First-principles data

According to rev-vdW-DF2, Li5H3 (space group No. 164) has a net magnetization of 0.00 μB/atom.

According to r2SCAN+rVV10, K6HgTeSe3 (space group P63mc) has a net magnetization of 0.00 μB/atom.